When the Cd–Li complex (Cd_Ga–Li_i) in wurtzite gallium nitride (charge +1, spin 1/2, about Cs symmetry, nucleus: Li with 3 N at 1.97 Å, 5 Ga at 2.34 to 2.41 Å and 1 Cd at 2.40 Å, part of the defect, 3.95 Å from the atom with the most spin) is calculated with hybrid DFT (HSE06), the A(⁷Li) principal value (smallest in magnitude) is 0.28 MHz, the intermediate-magnitude principal value of the ⁷Li hyperfine tensor is -0.32 MHz and the largest-magnitude principal value of the ⁷Li hyperfine tensor is -0.74 MHz.